First-principles data

Q: What does r2SCAN give for the Cᵢ–V_Rh complex in orthorhombic Rh₂Si (Pnma, No. 62) (vacancy on the 4c Rh site whose nearest neighbor is Si at 2.39 Å) (remark: not checked against measurements)?
A: The ΔEf relative to the most stable C site (Rh-rich limit set by E_f = 0 for a native defect) is 3.33 eV, the ΔEf relative to the most stable C site (Si-rich limit set by E_f = 0 for a native defect) is 0.35 eV and the defect formation energy relative to the lowest-energy C site, with chemical potentials halfway between their extremes is 1.24 eV.